Simulation summary

The (110) surface of Ni2MnIn [Fm-3m] (8.4 Å film) was studied in CHGNet 0.3.0 (machine-learned potential), where its surface energy per unit area equals 0.76 J m⁻².
Within PET-MAD-S 1.6+D3(BJ) (machine-learned potential), FrKCl2(11-20) [R-3m, rhombohedral] (film thickness 7.0 Å) is found to have a surface energy per unit area of 0.27 J m⁻².
Within PET-OMAD-S (machine-learned potential), Nb3W2Mo(110) [P4mm, tetragonal] (film thickness 9.0 Å) is found to have a surface energy per unit area of 2.76 J m⁻².
The (110) surface of ZrCu2In [Fm-3m] (6.7 Å film) was studied in HSE06 (remark: doubtful: it includes the strain energy of another functional's geometry), where its surface energy per unit area equals 1.60 J m⁻².